DFT results

Formula, System, Theory, Remark, Magnitude of the doping-induced change in the vacuum-level step [eV]
a free-standing (101) film of 6 cation layers cut from tetragonal (P42/nmc) ZrO2, "indexed on a 3.6 × 3.6 × 5.2 Å cell, with 2 H2O taken up on each face, doped with 1 La for Zr and 1 interstitial H per 45 Å² cell, dopants in the middle layers", PBEsol on r²SCAN+rVV10 geometries, not checked against measurements; sensitive to the arrangement of H, 0.55
"m-HfO2 (-111) slab in vacuum (P21/c, 6 cation layers)", "H2O-covered faces (2 per face), doped with 2 La on Hf sites and 1 O vacancy per 44 Å² cell, dopants at the film center", r²SCAN+rVV10, not checked against measurements; sensitive to the arrangement of H, 0.32